free-standing (-111) slab of monoclinic (P21/c) HfO2 with 5 cation layers, with 1 × (O replaced by 2 F) on each face per 44 Å² cell by r²SCAN+rVV10 (remark: not checked against measurements) => surface energy (mean of both faces, relative to the crystal and free HF and H2O at 0 K) 0.55 J/m², energy relative to the bulk monoclinic (P21/c) phase and free HF and H2O at 0 K 148.2 meV per cation, energy change from the bare film (per O replaced by 2 F, taking up HF and giving off H2O, negative if favorable) -2.609 eV, magnitude of the difference between its faces' vacuum levels 0.00 eV, change in ionisation energy from the bare film (from the bulk band edge, mean of both faces) 0.12 eV
free-standing (110) slab of polar orthorhombic (Pca21) Hf0.5Zr0.5O2 with 8 cation layers, polar axis c, Hf and Zr in alternate planes, with 2 × (O replaced by 2 F) on each face per 37 Å² cell by r²SCAN+rVV10 (remark: not checked against measurements) => surface energy (mean of both faces, relative to the crystal and free HF and H2O at 0 K) -0.35 J/m², energy relative to the bulk monoclinic (P21/c) phase and free HF and H2O at 0 K -60.2 meV per cation, energy of the crystal that it was cut from relative to the bulk monoclinic (P21/c) phase 39.3 meV per cation, energy change from the bare film (per O replaced by 2 F, taking up HF and giving off H2O, negative if favorable) -2.653 eV, magnitude of the difference between its faces' vacuum levels 0.00 eV, change in ionisation energy from the bare film (from the bulk band edge, mean of both faces) 3.49 eV
free-standing rutile (P42/mnm) SnO2(100) slab with 6 cation layers, at -2% biaxial strain, bare by r²SCAN on r²SCAN+rVV10 geometries (remark: not checked against measurements) => surface energy (mean of both faces, relative to the equally strained crystal) 1.42 J/m², energy relative to the bulk rutile (P42/mnm) phase without strain 461.7 meV per cation, energy of the equally strained crystal that it was cut from relative to the bulk rutile (P42/mnm) phase without strain 30.2 meV per cation, magnitude of the difference between its faces' vacuum levels 0.00 eV
free-standing (010) slab of polar orthorhombic (Pca21) ZrO2 with 3 cation layers, polar axis c, bare by LDA on r²SCAN+rVV10 geometries (remark: not checked against measurements; it may have no barrier to the lower form; only metastable) => surface energy (mean of both faces) 2.24 J/m², energy relative to the bulk monoclinic (P21/c) phase 1289.2 meV per cation, magnitude of the difference between its faces' vacuum levels 0.30 eV